Simulation summary

Crystal, Space group, Case, Functional, Electron affinity [eV]
H4NBr, P-43m, "(110) surface, 14.0 Å film", TPSS, 1.54
As3 Ge1 P3 Si5, -, 2D sheet, PBE, 3.88